{"compound": "antipolar orthorhombic (Pbca) Hf₀.₅Zr₀.₅O₂ doped with 6.25 cat.% Al, charge-compensated by oxygen vacancies on 1.56% of the O sites", "system": "-2% biaxial strain relative to the polar phase's (111) plane, lowest-energy orientation for this phase, one Hf₁₅Zr₁₅Al₂O₆₃ SQS cell", "method": "r²SCAN", "remark": "not checked against measurements", "shortest edge of the pseudocubic cell [Å]": 4.969, "middle edge of the pseudocubic cell [Å]": 5.036, "longest edge of the pseudocubic cell [Å]": 5.193}